compound; space group; case; theory; remark; result
AgAuPtPd2La; #8; -; PET-MAD-S 1.6 (machine-learned potential); -; "Γ-point frequency of the computational cell's topmost phonon branch 236.4 cm^-1; mixing energy relative to LaPd2Pt2Ag and LaPd2Au2Ag in the Imm2 structure 0.103 meV per atom"
Cu2Ba2SSe2; #12; -; PBEsol; -; "arithmetic mean of the Voigt and Reuss shear moduli 25.96 GPa; polycrystalline Young's modulus (Hill) 67.13 GPa; VRH Poisson's ratio 0.293; longitudinal acoustic velocity (polycrystalline average) 3.842 km/s; polycrystalline transverse sound velocity 2.079 km/s; Debye temperature from elastic constants 241.6 K"
MnCa2I6; #162; -; r2SCAN+rVV10+SOC; -; magnetic moment per atom 0.56 μ_B/atom
Si4Ge3Sn; #156; -; HSE06; without LO-TO splitting; maximum zone-center phonon frequency (no LO-TO splitting) 474 cm^-1
HgMg3Se3Te; P3m1; +1.2% biaxial strain in the (11-20) plane; HSE06; -; volume per atom 29.0 Å³ per atom
ScSbSe3; #11; -; PET-OMAD-S+D3(BJ) (machine-learned potential); -; ΔE_f -0.94 eV per atom
GaY3N; #221; -; HSE06; -; bulk modulus 95 GPa
MgBeSn2As4; I-4; -; PBEsol; -; Debye temperature from elastic constants 281.7 K
InRhRuTi; #216; -; LDA; without LO-TO splitting; maximum zone-center phonon frequency (no LO-TO splitting) 220 cm^-1
LuNa3F6; #146; -; PET-MAD-S 1.6+D3(BJ) (machine-learned potential); without LO-TO splitting; maximum zone-center phonon frequency (no LO-TO splitting) 477 cm^-1
PbMn4Nb; #216; -; r2SCAN; -; volume per atom 17.3 Å³ per atom
BiZrLaO6; #149; using the LaZrSbO6 cell parameters; HSE06; -; calculated lowest direct bandgap 3.850 eV
AlTa2C; #160; -; LDA; -; "mean density of states in a window of roughly ±0.2 eV centred on E_F 0.337 states/eV per atom; average v_F 5.613 10⁵ m/s"
RuMoZr2; #225; -; PBEsol; -; ΔE_f -0.27 eV per atom
Y3TeS2; #164; -; r2SCAN; -; "mean density of states in a window of roughly ±0.2 eV centred on E_F 0.511 states/eV per atom; direction-averaged Drude plasma frequency 4.065 eV; ab-plane unscreened plasma frequency 4.278 eV; unscreened plasma frequency along c 3.601 eV; mean ρ_0 × λ over crystal directions 16.88 10⁻¹⁶ Ω m²; ρλ perpendicular to the c-axis 15.61 10⁻¹⁶ Ω m²"
Sn2Al3CuZr3; #189; -; HSE06; doubtful: the average over energy may be far from the value at the Fermi level itself, and can even change the other way; mean density of states in a window of roughly ±0.2 eV centred on E_F 0.165 states/eV per atom
Rb2PdCl2FBr; Amm2; -; PBEsol; -; bulk modulus 14 GPa
zinc-blende CdTe; -; uniaxial strain ε = -1.6% along [110]; LDA; -; "strain-induced change in total energy 1.206 meV per atom; uniaxial stress (+ tensile, − compressive) -0.708 GPa"
CoZr5; #123; using the Ti5Co cell parameters; HSE06; -; min. optical phonon freq. at Γ (imag. as negative) 90.38 cm^-1
Sn2PbTe3; #164; -; r2SCAN; -; bulk modulus 43 GPa
chalcopyrite ZnSiP2; #122; -; r2SCAN+SOC; -; volume per atom 18.9 Å³ per atom
RhPt5; C2/m; +2.4% uniaxial strain along [100]; r2SCAN; -; "mean density of states in a window of roughly ±0.2 eV centred on E_F 1.802 states/eV per atom; strain-induced change in total energy 4.791 meV per atom; uniaxial stress (+ tensile, − compressive) 4.164 GPa"
Al3B2P3Sb2; #160; -; HSE06; doubtful: it includes the strain energy of another functional's geometry; ΔE_f -0.11 eV per atom
K2SnF6; P-31m; -; PET-MAD-S 1.6 (machine-learned potential); -; volume per atom 17.7 Å³ per atom